Calculated properties

a-Ta2O5 with 4.7 OH/nm², reaction O-H* + O-HfCl3* → (O)2HfCl2* + HCl (later ligand exchange; following O-H* + HfCl4 → O-HfCl3* + HCl; the grafted Hf is bonded to two O and one OH of the surface), 1.27 nm² simulation cell by RPBE//r2SCAN+rVV10 (remark: not checked against measurements; may be largely strain; one patch of a glass that a learned potential made) => reaction energy (to the separated products) 0.18 eV, reaction energy (to the adsorbed products, before desorption) 0.35 eV, desorption energy of the gaseous product -0.17 eV
TaBr5 + Si2Cl6 → Ta(SiCl3)Br4 + SiBrCl3 silylation transition state in the gas phase, on the S = 0 spin surface by ωB97X-D3(BJ) => magnitude of the imaginary frequency 151 cm-1, Ta-Cl distance (additional bond between the two reactants) 2.57 Å, Ta-Cl Mayer bond order (additional bond between the two reactants) 0.52, total Hirshfeld charge on the first reactant's atoms 0.18 e
Mo(110) (clean), band of the C-H stretch of CH bonded to two C and two Mo (the higher in wavenumber of 2 such; one mode per cell) at the reacting site after the step aniline → NHPh* + H* (aniline dissociates at a bond to H), slab model with a cell area of 1.1 nm² by DFT (PBEsol) (remark: not checked against measurements; the product may have lower forms) => infrared intensity (per cell, field normal to the surface) 0.4 km/mol
a-In–Ga–Zn–O with cation ratio In:Ga:Zn = 1:3:2, O atom (neighbours Ga at 1.81 Å (which has 4 O), Zn at 1.93 Å (4 O), Zn at 1.95 Å (4 O); 2.73 Å from the defect) at an O vacancy with one H 3.6 Å away (charge -1; as H on metal; the missing O was bonded to 1 Ga and 3 Zn; the metals nearest to the vacant site are Zn at 1.2 Å, Ga at 1.6 Å, Zn at 2.4 Å, Ga at 3.0 Å and Ga at 3.5 Å) by r2SCAN meta-GGA (remark: not checked against measurements; a learned potential made the glass; metals trap two of the electrons, and in HSE06 such forms are almost never as stable as charge +1; without the cell's charged background, about 0.2 eV higher per unit of positive charge; with the core hole its sign may differ) => initial-state O 1s binding-energy shift (relative to its element's mean in the defect-free film) -0.71 eV, initial-state O 1s binding-energy shift (relative to the same atom without the defect) -1.07 eV